crystal, symmetry, system, method, remark, result
trigonal Zr₄S₅SeTe₂, "P3m1, trigonal", at 2 GPa, r2SCAN+D3(BJ), -, "near-Fermi-level density of states (DOS, window half-width ≈ 0.4 eV) 0.351 states/eV per atom"
thiospinel tricobalt tetrasulfide, -, (001) in-plane biaxial strain of +2%, DFT-PBEsol, -, "near-Fermi-level density of states (DOS, window half-width ≈ 0.4 eV) 0.633 states/eV per atom; strain energy 6.892 meV atom⁻¹; mean in-plane stress (negative in compression) 3.929 GPa"
trigonal Ge₂Si₉C, "P3m1, trigonal", -, PBE+D3, -, "near-Fermi-level density of states (DOS, window half-width ≈ 0.4 eV) 0.078 states/eV per atom"
hexagonal TaB₂ (tantalum diboride), "P6₃/mmc, hexagonal", -, DFT-PBE, doubtful, "near-Fermi-level density of states (DOS, window half-width ≈ 0.4 eV) 0.095 states/eV per atom"